Simulation summary

Within r2SCAN+U ΔSCF, LaGdSiO5 (P21/c) (site: Gd) is found to have a Ce³⁺ Stokes shift of 0.29 eV. Within PBEsol ΔSCF, KGdC2O6 (C2/c) is found to have a Ce³⁺ Stokes shift of 0.28 eV.